First-principles data

[PBE+D3(BJ)] Ga3 In1 Se3 Te1 (P3m1, trigonal), shear strain of +3.6% between the [1-100] and [11-20] directions (remark: without LO-TO splitting): top zone-centre optical mode = 289 cm-1
[revTPSS] Sb1 Sc1 Sn1 Te4, 2D sheet: reciprocal of the direction-averaged inverse hole effective mass = 0.209 m₀
[MACE-MPA-0 (machine-learned potential)] Zr2SiN4 (Imma): formation energy from the elements = -1.12 eV per atom
[LAK] Ge9 Si7 (Cm, monoclinic) (remark: doubtful: it includes the strain energy of another functional's geometry): formation energy from the elements = 0.04 eV per atom
[r²SCAN+rVV10] Ge2 S1 Se3 Sn2 (Pm, monoclinic): atomic volume = 25.0 Å^3/atom
[MACE-MPA-0 (machine-learned potential)] FeCoPt2 (P4/mmm): atomic volume = 13.8 Å^3/atom
[PW91] Al3 As2 Sb1 (P3m1, trigonal): computed minimum vertical band gap = 0.740 eV
[DFT-LDA] zinc blende SiGe (remark: doubtful: the k-points may have missed a band edge, or a crossing of bands): electron band mass = 0.27 m₀
[revPBE] As2 Ga1 In2 Sb1 (Imm2, orthorhombic): formation energy from the elements = -0.26 eV per atom
[GGA-PBEsol] Hf3 P2 S3 (P-62m, hexagonal): formation energy from the elements = -1.20 eV per atom
[GGA-PBEsol] Ba2 Nb1 O6 Ti1 (P4/mmm, tetragonal), pressure: 10 GPa: atomic volume = 12.4 Å^3/atom
[PBE+D3(BJ)] WMoS3Se (Cm), -2% biaxial strain in the (100) plane: atomic volume = 17.3 Å^3/atom